DFT results

cubic SiC (Pa3̄) by r2SCANh => calculated direct band gap 2.21 eV, volumetric mass density 3.36 g/cm^3, formation energy with respect to competing phases 519 meV/atom [expt.: SiC (cubic, F-43m): smallest direct gap = 6.0 eV (300 K); SiC (trigonal): density = 3217 kg/m³, or 3.217 g/cm³ (293 K)]
tetragonal CsCaLaNi₆P₆ (P4/nmm) by r2SCAN => net magnetization 0.00 μB per atom
orthorhombic W₄B₃ (Imm2) by PBEsol => calculated E_gap 0.00 eV
orthorhombic Ca₂Ga₂O₅ (Ima2) by r2SCAN => dh 0.1 pC/N, minimum principal piezoelectric strain coefficient for a field along the polar axis -5.8 pC/N, maximum shear-mode piezoelectric charge coefficient 10.2 pC/N, max. thickness-shear k² 4.7 %
Bi2HfTiO7 (Imma) by HSE06 => net magnetization 0.00 μB per atom
cubic CdZnI₄(110) slab (P4̄3n) by r2SCAN => surface energy per unit area 0.05 J/m^2
tetragonal BaMn₂Ge₂ (I4/mmm), double counting: fixed, bands: r2scan, kelvin: 600, wavelength: 5000 by r2SCAN+DMFT at 600 K with a fixed double counting, paramagnetic, from the conductivity under 0.5 eV => ħω_p (DMFT, σ(ω) integrated from 0 to 0.5 eV) 2.54 eV
triclinic Ag₂Mg₅Cd₃I₁₈ (P1) by r2SCAN+rVV10 => bulk modulus B0 20 GPa
orthorhombic Sr₂Ga (Pnma) by r2SCAN => V/N 35.9 Å3/atom
cubic Fe₃Ni (Fm3̄m) by r2SCAN => min. plasma freq. over all directions 6.73 eV, free-carrier plasma frequency along the direction where it is highest 6.73 eV, unscreened plasma frequency along a 6.73 eV, plasma frequency along the b axis 6.73 eV, Drude plasma frequency for E ∥ c 6.73 eV, r.m.s. velocity on the Fermi surface 5.27 10⁵ m/s
orthorhombic LiTi₂N₃ (Cmcm) by r2SCAN => V/N 11.1 Å3/atom
hexagonal Hf₂BeGeTe (P6̄m2) by r2SCAN+rVV10 => net magnetization 0.00 μB per atom